Calculated properties

When W on Al's site in MgAl2O4 spinel (Fd-3m) is calculated with DD-RSH-CAM, the d_min(W–O), q = +3 is 1.89 Å, the Δr(W) from the lattice site, q = +3 is 0.00 Å, the d_min(W–O), q = +2 is 1.90 Å, the Δr(W) from the lattice site, q = +2 is 0.00 Å, the d_min(W–O), q = +1 is 2.00 Å and the Δr(W) from the lattice site, q = +1 is 0.00 Å.
We ran hybrid DFT (HSE06) on tungsten substituting for titanium in rhombohedral BaTiO3 (No. 160) and found that its d_min(W–O), q = +2 is 1.88 Å, its Δr(W) from the lattice site, q = +2 is 0.17 Å, its d_min(W–O), q = +1 is 1.87 Å and its Δr(W) from the lattice site, q = +1 is 0.16 Å.